First-principles data

Calculations on the second intermediate in the aqueous cleavage of the Ge-O bond of Ge(OH)3-OSi(OH)3 (a cluster model of SiGe's oxide) by H2O2 (keeping its O-O bond) (3 further explicit waters, etchant at 1 mol/L, associative path; at this point: adduct) with B3LYP-D4/C-PCM yield a Ge–O(leaving group) distance of 2.026 Å.
With B3LYP-D4/C-PCM, we obtain for the second transition state (TS2) on the pathway in which OH⁻ attacks GeCl(OH)₂-OGeH₃ (a cluster representing GeO₂) in water and breaks its Ge–O bond (3 further explicit waters, etchant at 1 mol/L, associative path; at this point: 2 H transfers) a Ge–O(leaving group) distance of 1.977 Å and an imaginary-mode frequency ν_i (magnitude) of 1022 cm^-1.